When a free-standing (101) film of 7 cation layers cut from rutile (P42/mnm) TiO2 (bare) is calculated with r²SCAN+rVV10 (remark: not checked against measurements), the average net cation charge from Bader analysis in cation layer 1 from the surface, mean of both surfaces is 2.29 e, the average net cation charge from Bader analysis in cation layer 2 from the surface, mean of both surfaces is 2.35 e, the average net cation charge from Bader analysis in cation layer 3 from the surface, mean of both surfaces is 2.36 e and the average net cation charge from Bader analysis in cation layer 4 from the surface, mean of both surfaces is 2.37 e. We ran rev-vdW-DF2//r²SCAN+rVV10 on an inhibitor layer of ethanol (bound by EtOH → C2H5O* + ½ H2) on bare (110) face of tungsten (1.48 nm² cell) (remark: r2SCAN+rVV10 missed its lab check on layers' densities and losses) and found that its maximum coverage before sites run out or added molecules gain over 1.2 eV less than the first is 6.7 molecules per nm². When the reaction CF3COOH → O2CCF3* + H* (opening one of the surface's Si-O bonds) on a-SiO2 (4.1 OH/nm²) (1.45 nm² cell, gas at 10 Pa) is calculated with transition-state theory on rev-vdW-DF2//r²SCAN+rVV10 (remark: this method missed its lab check on sticking probabilities; a lower path may exist; one patch of a glass that a learned potential made; the product can fall back, so it assumes a further step that takes 1 s; the slab has a lower form; with estimated vibrations), the lg(r_net / s⁻¹) per site, competing pathways excluded, T = 150 °C is -9.8, the lg(r_net / s⁻¹) per site, competing pathways excluded, T = 250 °C is -10.8, the lg(r_net / s⁻¹) per site, competing pathways excluded, T = 350 °C is -11.5 and the lg(r_net / s⁻¹) per site, competing pathways excluded, T = 450 °C is -12.0. We ran r²SCAN on regular Zn-O bonding site near the all-amorphous interface of HfO2 on InGaZn4O7 (0.2 Å into the amorphous HfO2 from interface 1, total charge 0, reaction: among the atoms of Zn-O + H2O, a step that breaks O-Hf and O-H and forms Ga-O, Zn-O, Zn-O, O-Hf and O-H) (remark: one path at one site in one model; the products have a lower arrangement; not checked against measurements) and found that its FS energy referenced to the separated reactants, neutral site and gas-phase H2O is 0.27 eV. We ran transition-state theory with Eckart tunneling on ωB97M-V//ωB97X-D3(BJ) on the protonolysis reaction RhF6(g) + N2H4(g) → Rh(NH2NH)F5(g) + HF(g) (remark: this method missed its lab check on rates; in ωB97M-V at 300 °C it's limited by collisions, so only an upper bound; overstated, as the saddle lies below the reactants) and found that its high-pressure-limit log₁₀(reaction efficiency per collision) at 100 °C is 0.0, its high-pressure-limit log₁₀(reaction efficiency per collision) at 200 °C is 0.0, its high-pressure-limit log₁₀(reaction efficiency per collision) at 300 °C is 0.0 and its high-pressure-limit log₁₀(reaction efficiency per collision) at 400 °C is 0.0. When an In atom (neighbours O at 2.04, 2.05, 2.10, 2.24 and 2.32 Å; nearest metal In at 3.06 Å; 2.05 Å from the defect) at an O vacancy (charge +2; the missing O was bonded to 2 In and 1 Ga; nearest metals In at 2.0 Å, In at 2.2 Å, Ga at 2.3 Å, In at 3.6 Å and Zn at 3.8 Å) in amorphous phase of In-Ga-Zn-O with 10:1:1 cation stoichiometry is calculated with LAK ΔSCF on r²SCAN geometries (remark: not checked against measurements; a learned potential made the glass; includes a lasting rearrangement of the glass; without the cell's charged background, about 0.2 eV higher per unit of positive charge), the In 3d core-level binding energy shift relative to the In average in the defect-free film is 0.16 eV. When the cyclic adsorbate cyclo[C(CH3)CH2CH2CH2CH] on an Ir(211) slab is calculated with detailed balance with unit sticking on RPBE//rev-vdW-DF2 (remark: the same calculation in rev-vdW-DF2 missed its lab check on binding energies), the log10 of the desorption rate constant in s⁻¹ at 200 °C is 9.1, the log10 of the desorption rate constant in s⁻¹ at 300 °C is 10.6 and the log10 of the desorption rate constant in s⁻¹ at 400 °C is 11.7. We ran LDA on Mg-doped wurtzite ZnO (25% of cations replaced), dopants in full columns along [0001] (stress-free, Zn36Mg12O48 cell) (remark: not checked against measurements) and found that its c-axis longitudinal acoustic velocity with piezoelectric stiffening is 6.81 km/s. When an interstitial carbon atom in BN [F-43m, No. 216] (charge +1, 1 unpaired electron, no free-carrier scattering, 1e20 defects/cm³) is calculated with PBEsol (partly with r²SCAN force constants) + T-matrix and Boltzmann transport (remark: the same calculation in r2SCAN missed its lab check on dopants that give free carriers; the defect's scattering is probably a little low; leaves out scattering by the defect's spin or reorientation; from a small supercell, whose images affect the defect strongly), the κ_lat(200 K) is 670 W m-1 K-1, the κ_lat(400 K) is 309 W m-1 K-1 and the κ_lat(600 K) is 252 W m-1 K-1. When NiSb3 [Im-3, No. 204] (r2SCAN structure) is calculated with LAK, the areal ballistic conductance for transport normal to the (001) plane is 0.417 ×10¹⁵ S/m², the areal ballistic conductance for transport normal to the (110) plane is 0.445 ×10¹⁵ S/m² and the areal ballistic conductance for transport normal to the (111) plane is 0.453 ×10¹⁵ S/m². When the transition state for the protolysis reaction WCl6 + HN(CH3)2 → W(N(CH3)2)Cl5 + HCl in the gas phase (singlet path) is calculated with ωB97X-D3(BJ), the magnitude of the imaginary vibrational frequency is 208 cm-1 and the Hirshfeld partial charge summed over the first reactant's atoms is -0.17 e. When acid hydrolysis of the Si–N bond in the silicon nitride cluster model Si(NH2)3-NHSiH3 by H3O⁺ in aqueous solution (3 further explicit waters, etchant at 1 mol/L, associative path) is calculated with r²SCAN-D4/SMD//B3LYP-D4 (remark: this method missed its lab check; in ωB97M-V/SMD it lies below a neighboring minimum, so is no barrier from that side), the free energy of the fifth transition state (hydrogen transfer) with respect to the isolated reactants at 25 °C is -71.5 kJ mol⁻¹. We ran r²SCAN on a Ga atom (bonded to 4 O; 1.74 Å from the defect) at an O vacancy (charge +2; the missing O was bonded to 1 In and 2 Ga; nearest metals Ga at 1.7 Å, Ga at 1.9 Å, In at 2.2 Å, In at 3.2 Å and Ga at 3.5 Å) in amorphous In-Ga oxide (In:Ga = 1:2) (remark: such values missed their lab check; a learned potential made the glass) and found that its quadrupole interaction constant C_Q of the ⁷¹Ga nucleus is -20.4 MHz and its asymmetry ηQ of the quadrupole coupling tensor is 0.55. When interstitial Cl in amorphous In-Ga-Zn oxide (In:Ga:Zn = 1:1:4) (at a site where it rests at charge -1 as a chloride ion, with Cl bonded to Zn at 2.31 Å, Zn at 2.71 Å, Fermi level at the conduction band minimum, against ½Cl2) is calculated with DD-PBE0 (remark: a learned potential made the glass; not checked against measurements; one site in one model), the E^f (q = -1) is -1.77 eV. When V_O near the a-Al2O3/a-InGa3Zn2O8 interface (2.6 Å into the amorphous InGa3Zn2O8 from interface 1) is calculated with HISS (remark: one site in one model; a metastable level in HSE06; the same calculation in HSE06 missed its lab check), the Fermi level above the amorphous InGa3Zn2O8 VBM at which charge states +1 and 0 have equal formation energy is 2.62 eV. We ran LAK on r²SCAN geometries on a Zn atom (neighbours O at 1.85 and 2.04 Å; nearest metal Ga at 2.76 Å; 2.39 Å from the defect) with the most spin in its sphere at an O vacancy holding one H (charge 0; as H on metal; the missing O was bonded to 2 Ga and 1 Zn; nearest metals Ga at 1.8 Å, Ga at 2.0 Å, Zn at 2.4 Å, Ga at 3.6 Å and Ga at 3.7 Å) in amorphous Ga-Zn-O with Ga:Zn = 1:1 (remark: a learned potential made the glass; this form is never the stable one in HSE06) and found that its local s spin magnetization inside the PAW sphere is 0.154 electrons, its np↑ − np↓ within the atomic PAW sphere is 0.082 electrons and its d-orbital spin population in the atom's PAW sphere is -0.007 electrons. We ran LAK on r²SCAN geometries on an O atom (bonded to 2 Ga and 1 Zn; 3.86 Å from the defect) at an O vacancy (charge +2; the missing O was bonded to 2 Ga and 2 Zn; nearest metals Ga at 2.2 Å, Ga at 2.4 Å, Zn at 2.5 Å, Zn at 2.7 Å and Ga at 3.0 Å) in amorphous Ga-Zn-O with Ga:Zn = 5:1 (remark: such values missed their lab check; a learned potential made the glass; includes a lasting rearrangement of the glass; the sign means little, as η is near 1) and found that its ¹⁷O quadrupole coupling C_Q (eQV_zz/h) is 4.52 MHz. When the isolated neutral Ca–Au diatomic system (lowest electronic state found, classical scattering by the repulsive part of the potential, by centre-of-mass energy) is calculated with scalar-relativistic MP2 (remark: not checked against measurements), the σm at 100 eV is 4.42 Å². When the isolated neutral Cu–Hf diatomic system (lowest electronic state found, spin-unrestricted) is calculated with scalar-relativistic r²SCAN, the difference between the numbers of majority- and minority-spin electrons at 0.35 Å is 3, the difference between the numbers of majority- and minority-spin electrons at 0.4 Å is 3, the difference between the numbers of majority- and minority-spin electrons at 0.45 Å is 3, the difference between the numbers of majority- and minority-spin electrons at 0.5 Å is 3, the difference between the numbers of majority- and minority-spin electrons at 0.6 Å is 5 and the difference between the numbers of majority- and minority-spin electrons at 0.7 Å is 5. When the reaction iPrOH → OiPr* + H* (by O-H scission; iPrOH = isopropanol) on bare Cu(111) (0.88 nm² cell) is calculated with r²SCAN+rVV10 (remark: this method missed its lab check on barriers), the barrier height measured from the adsorbed state is 1.05 eV and the energy of the transition state with respect to the separated reactants is 0.34 eV. When the gas-phase ligand exchange Si(CH3)3(N(CH3)2) + Al(CH3)3 → Si(CH3)4 + Al(N(CH3)2)(CH3)2 is calculated with CCSD(T)//ωB97X-D3(BJ) (remark: not checked against measurements), the enthalpy of reaction at 298 K is -43.7 kJ mol⁻¹. We ran r²SCAN on Hf on In's site next to a vacancy of Ga in InGaZnO4 [P2/m] (with its cations ordered, in its lowest form at each charge) (remark: not checked against measurements) and found that its algebraically smallest eigenvalue of Pij, the elastic dipole tensor, in the -2 charge state with EF at the valence-band edge (positive if the crystal expands) is -7.3 eV, its intermediate principal value of the elastic dipole tensor (positive = expansive) for charge state -2, Fermi level at the VBM is 3.3 eV and its largest eigenvalue of the defect force-dipole tensor at charge -2, with the Fermi level at the valence band edge (positive when the defect expands the lattice) is 9.6 eV. When the reaction Hf-O + HCl → Hf-Cl + H-O of one molecule with one Hf-O bond in glassy HfSiO4 (at one 2.16 Å bond picked as typical, with the attacked Hf bonded to 7 O, and the leaving O to 1 Si and 2 Hf at angles of 91° and 137° to the bond) is calculated with PBE0-D3(BJ) on r²SCAN+rVV10 geometries (remark: not checked against measurements; a learned potential made the glass; the search is unsure in glasses with a metal), the energy of the pre-reaction complex relative to the gas-phase molecule and the bare glass is 0.00 eV. We ran r²SCAN+rVV10 on AlCl3 on OH/H-terminated GaN(10-10), one OH per top Ga and one H per top N (coverage 1.01 per nm², intact) (remark: at best metastable, as a reacted form is lower in r2SCAN+rVV10) and found that its closest bonding distance of adsorbate Al to surface O is 1.79 Å, its shortest O-H···Cl hydrogen bond length, from surface H to acceptor Cl is 2.31 Å and its largest Δd(Al-Cl) on adsorption is 0.087 Å.